Computed values

| Compound | Space group | Functional | Resistivity times mean free path along worst axis [×10⁻¹⁶ Ω m²] | Spin polarisation of current [%] |
|---|---|---|---|---|
| La10Sn3Te3 | P-62m | DFT (r2SCAN) | 53.3 | 53 |